Computed values

the TiZr$_{2}$GeO$_{8}$ (100) surface (No. 65) (9.9 Å thick film) was studied in rigid-ion Morse (force field), where its surface energy equals 2.16 J/m².
The (010) surface of Ag2Te3 (Immm) (13.0 Å film) was studied in r2SCAN+D3(BJ), where its surface energy equals 0.62 J/m².